DFT results

Sc₄InBiN₂(112̄0) in #187, 6.6 Å slab / r2SCAN+SOC / work function: 3.37 eV
Mg2ZnSi in Amm2, (010) surface, 9.7 Å film / MS-PBEl / work function: 4.06 eV